First-principles data

Calculations on a 3C-SiC crystal (F-43m) with 1.5×10²¹ manganese atoms per cubic centimeter incorporated on 3.12% of its carbon sites (periodic array of neutral dopants, at the undoped r2SCAN lattice, site symmetry m, no spin-orbit coupling) with DFT (r2SCAN) (remark: not checked against measurements; another form is close in energy, and other methods may prefer it; the valence band edge is ill-defined) yield a calculated mean energy of the second-lowest minority-spin Mn d level in the gap (above the valence band edge) of 1.05 eV, a calculated bottom of the second-lowest minority-spin Mn d level in the gap (above the valence band edge) of 0.900 eV, a calculated top of the second-lowest minority-spin Mn d level in the gap (above the valence band edge) of 1.10 eV, a filling of the second-lowest minority-spin Mn d level in the gap of 100 % and a share on Mn of the second-lowest minority-spin Mn d level in the gap of 62 %.